r²SCAN molecular dynamics predicts that one impact of a neutral 15 eV He atom on clean W(100) (incident along the normal, on a line that passes 1.45 Å from W at the top and 1.70 Å from W at the top, slab at 0 K, depths below the host's highest atom, negative above it) (remark: one trajectory, not a mean) has a ΔPE at 17 fs of 13.53 eV, a ΔPE at 18.9 fs of 10.27 eV, a ΔPE at 27.5 fs of 4.00 eV, a ΔPE at 33.5 fs of 1.87 eV, a ΔPE at 41.7 fs of 0.99 eV and a ΔPE at 47 fs of 1.19 eV.
r²SCAN molecular dynamics gives one impact of a neutral 35 eV Ar atom on bare Si(100), with buckled dimers (p(2×2)) (incident along the normal, aimed at a point 0.1 Å from the highest Si atom, on a line that passes 0.10 Å from Si at the top and 1.82 Å from Si 1.4 Å below the top, slab at 0 K, depths below the host's highest atom, negative above it) (remark: one trajectory, not a mean) a ΔPE at 434.8 fs of 13.19 eV.
r²SCAN molecular dynamics gives the recoil ejection of O from the surface of rearranged form of amorphous SiO2 with OH (kick along the outward normal to the O atom, which has 2 O-Si bonds to the surface and lies 1.59 Å below the highest atom, 1.45 nm² cell at 0 K, one trajectory after a recoil of 12.58 eV) (remark: a learned potential made the glass) a ΔPE at 56.79 fs of 10.29 eV, a ΔPE at 68.79 fs of 9.98 eV, a ΔPE at 82.29 fs of 9.89 eV and a ΔPE at 94.29 fs of 9.59 eV.
r²SCAN molecular dynamics predicts that one impact of a neutral 4 eV Xe atom on clean Pt(111) (incident at 45° from the normal, on a line that passes 1.84 Å from Pt at the top and 1.91 Å from Pt at the top, slab at 0 K, depths below the host's highest atom, negative above it) (remark: one trajectory, not a mean) has a ΔPE at 502.7 fs of 0.59 eV.